DFT results

Task: estimate the r2SCAN meta-GGA result for a neutral Te vacancy (site 1 of 3) in Hg4ZnSe2Te3 (Imm2) (30-atom cell, from the pure elements) (remark: doubtful: it includes the strain energy of another functional's geometry).
Answer: E_f 1.71 eV